Task: estimate the r2SCAN+rVV10 on rescaled rev-vdW-DF2 geometries result for atomic F on the stepped Ir(211) surface (1.4 F atoms/nm², most stable site) (remark: the same calculation in rev-vdW-DF2 missed its lab check on pure metals).
Answer: E$_{ads}$ (F, ref. HF − ½ H$_2$ gas), negative if exothermic -0.58 eV